First-principles data

At the r2SCAN+U shifted to the HSE06 gap level, orthorhombic Ni3OF5 (Amm2) shows a calculated absorption threshold measured from the band-gap energy of 0.30 eV, an absorption threshold for vertical transitions at α = 10 μm⁻¹ of 3.36 eV, an α_direct at λ = 589 nm of 0.00 per μm and a theoretical maximum power conversion efficiency of a 0.5 μm thick solar cell from direct absorption of 5.3 %. At the DFT-r2SCAN level, orthorhombic MnLiC (Fddd) shows a heat of formation of -0.02 eV per atom.